First-principles data

r2SCAN gives In_Ga at an a-type edge threading dislocation in GaN in P6₃mc (Burgers vector 1/3⟨11-20⟩, line along [0001], glide plane (1-100), core structure: 8 ring, one defect per 10.4 Å of line) a dNN(In) at the dislocation core, q = 0 of 2.19 angstrom, a Löwdin atomic charge of In at the dislocation core (defect charge state 0) of 1.02 e, a lowest-energy site to core center distance (q = 0) of 2.4 angstrom and an excess Voronoi volume, in the undecorated dislocation core, of the lowest-energy site for defect charge 0 of 10.4 %.